crystal	method	remark	distance from the center of the largest interstitial hole to the nearest nucleus [Å]
Σ41 (443)[1-10] symmetric tilt grain boundary in CsCl-type IrAl	r²SCAN	may depend on the cell's size	2.17
(41-52) twin boundary of WC-structured MoP	r²SCAN	-	2.31